Simulation summary

crystal; system; theory; remark; oxygen-17 quadrupolar coupling C_Q [MHz]
amorphous InGaZnO4 generated with a cooling rate of 3 K/ps; "O atom (bonded to 2 Ga and 1 Zn; 2.70 Å from the defect) at interstitial H (charge +1; as a hydroxyl; nearest metals Zn at 2.4 Å, Zn at 2.5 Å, In at 2.7 Å, Ga at 2.7 Å and Zn at 2.8 Å)"; LAK on r²SCAN geometries; "such values missed their lab check; a learned potential made the glass; includes a lasting rearrangement of the glass"; 5.25